rev-vdW-DF2 gives Pd in place of one Si atom in the top plane of the Si-terminated CoSi2(111) surface a height of Pd relative to the top atomic plane of the clean surface of 0.24 Å, a distance of Pd from the ideal lattice position of 0.24 Å, a d_min(Pd–Co) of 2.42 Å, a d_min(Pd–Si) of 2.75 Å, a net charge on palladium (Bader partitioning) of -0.21 e and a maximum host-atom displacement Δr_max of 0.07 Å.